AsCu3O2Se2 in C2, no. 5 was studied in r2SCAN meta-GGA, where its density of states within about 0.2 eV of the Fermi energy equals 0.599 states/eV per atom.

Within DD-RSH-CAM, AgCNS in Pnnm (-0.75% biaxial strain in the (001) plane) is found to have a computed minimum direct energy gap of 4.973 eV.